At the GFN1-xTB (tight binding) level, GeSi5N8 [F-43m] shows a volume of 9.2 Å³ per atom. According to r2SCAN meta-GGA, Ga3NAs2 [I-4m2] has a volume of 18.4 Å³ per atom. At the PET-OMat-S (machine-learned potential) level, SrCaMgIn7 [P-4m2] shows a volume of 29.0 Å³ per atom. According to PET-MAD-S 1.6 (machine-learned potential), Cu3Al [P63/mmc] ((10-10) in-plane biaxial strain of -1.5%) has a volume of 11.8 Å³ per atom.